{"compound": "O2 as a molecular interstitial in a low-density model of amorphous InGaZnO4 at 5.53 g/cm³", "system": "adjacent to a void, where the charge 0 state is a triplet O2 molecule with no metal bound to either O", "method": "DD-PBE0", "remark": "a learned potential made the glass; not checked against measurements, and a related check on crystals missed; one site in one model", "effective correlation energy U [eV]": 0.36}